monoclinic GeTi2O6 [No. 5] by PBEsol (remark: doubtful) -> harmonic average of the effective mass of holes over crystal directions 2.513 m0
monoclinic SnZnS2 [No. 8] by LDA+SOC -> effective mass of electrons 0.25 m0